First-principles data

DFT-r2SCAN predicts that BiAl2SbTe4 (space group P2/m) (under 2 GPa) has a longest distance from Bi to its first shell of neighbours of 3.228 Å and a change in volume of -4.001 %.
r2SCAN+rVV10 gives BiBr3 (space group C2/m) (+1% biaxial strain in the (001) plane) a longest distance from Bi to its first shell of neighbours of 2.882 Å and a strain normal to the (001) plane of -0.579 %.
r2SCAN+D3(BJ) gives Bi2SrO4 (space group C2/m) (uniaxial [001] strain of +2%) a longest distance from Bi to its first shell of neighbours of 2.275 Å and a mean transverse strain of -0.216 %.
DFT-HSE06 gives Hf2BiNaO6 (space group Imm2) (uniaxial [001] strain of -1%) a longest distance from Bi to its first shell of neighbours of 2.572 Å and a mean transverse strain of 0.277 %.
DFT-HSE06 gives bismuth orthoniobate (space group C2/c) (-1% (001) biaxial strain) a longest distance from Bi to its first shell of neighbours of 2.607 Å.
DFT-r2SCAN predicts that emplectite (BiCuS2) (uniaxial [001] strain of -2.4%) has a longest distance from Bi to its first shell of neighbours of 2.680 Å and a mean transverse strain of 0.842 %.
rVV10 gives BiSb3S6 (space group Cm) (under 0.5 GPa) (remark: doubtful) a longest distance from Bi to its first shell of neighbours of 2.924 Å.
DFT-HSE06 predicts that BiBa4AsO8 (space group Cmmm) (uniaxial [100] strain of +1.5%) has a longest distance from Bi to its first shell of neighbours of 2.319 Å and a mean transverse strain of -0.436 %.